Calculated properties

alpha-quartz SiO₂, (N_O + Hf_Si) complex, in its lowest form at each charge by r2SCAN meta-GGA (remark: depends on the cell's size; not checked against measurements) → relaxation volume (charge +2, Fermi level at the valence band top) 2.4 Å³, relaxation volume (charge +2, Fermi level at the conduction band bottom) 32.3 Å³